compound & symmetry & system & functional & mean a-axis lattice parameter in terms of the host cell [angstrom] & mean cell parameter c, normalised to the host cell [angstrom] \\
\hline
AlN & #186 & ordered alloy with carbon at a site fraction x = 1/8 on the aluminum sublattice, wurtzite structure, neutral Al7CN8 cell of symmetry P3m1 & DFT (PBEsol) & 3.072 & 4.764 \\